Calculated properties

- Ag2GaSnS4 (I-4, #82): DFT-r2SCAN average Bader charge of Ag 0.43 e, average Bader charge of Ga 1.31 e, average Bader charge of Sn 1.26 e, average Bader charge of S -0.86 e
- V3O5F (Amm2, #38): r2SCAN+U effective hole mass parallel to b 1.3 m_e, m*h,∥c 1.5 m_e